DFT results

PBE+D3(BJ) gives K5NaS3 (space group P-62m) (remark: doubtful: it includes the strain energy of another functional's geometry) a formation energy of -1.02 eV per atom.
GLLB-SC predicts that MgHg2PbS4 (space group P3m1) has a hole mass (harmonic mean over directions) of 0.389 m_e.
PBE+D3(BJ) gives ZrGeTe (space group P4/nmm) ([001] axis strained by +2.4%, remaining dimensions unchanged) a mean distance to the nearest neighbour of 2.853 Å, a shortest distance from Te to its first shell of neighbours of 2.953 Å and a longest distance from Te to its first shell of neighbours of 3.443 Å.
SevenNet-0 (machine-learned potential) predicts that MgZnNI (space group R3m) has a volume of 18.0 Å³ per atom.
r2SCAN gives Y2Sc5InN8 (space group C222) a mean electron effective mass of 0.30 electron masses.
PBEsol+SOC predicts that Th2BiN2 (space group I4/mmm) (at 2 gigapascals) has a calculated band gap of 0.00 eV.
r2SCAN gives PtPdSi2 (space group Pmn21) (+3% uniaxial strain along [010], other dimensions held) a calculated band gap of 0.00 eV.
r2SCAN+rVV10 gives tetragonal FeTe (space group P4/nmm) a net magnetic moment of 1.23 μB per atom.
PBEsol gives VNbCN (space group P3m1) (-3% biaxial strain in the (0001) plane) a volume of 9.2 Å³ per atom.
r2SCAN predicts that KBiZr2O6 (space group C2/m) (+1.5% biaxial strain in the (010) plane) has a volume of 18.6 Å³ per atom.
PBE predicts that NiP (space group P63/mmc) (in the NiAs lattice) has a net magnetic moment of 0.00 μB per atom.
PBE predicts that Ti2TaNbO8 (space group C2/m) has a volume of 11.4 Å³ per atom.
PBEsol predicts that BaAlGeH (space group P3m1) has a calculated smallest direct gap of 1.186 eV.
r2SCAN+rVV10 predicts that AgInAsCl (space group P3m1) (+2% biaxial strain in the (0001) plane) has a calculated band gap of 0.68 eV.
PET-OMat-S (machine-learned potential) gives PtNiSi2 (space group Pm) (strained +1.5% in shear between [100] and [010]) an energy relative to the unstrained cell of 0.644 meV/atom and a shear stress of 1.158 GPa.
PBEsol gives a 2D sheet of SnGeSb4Te8 a mean electron effective mass of 0.10 electron masses.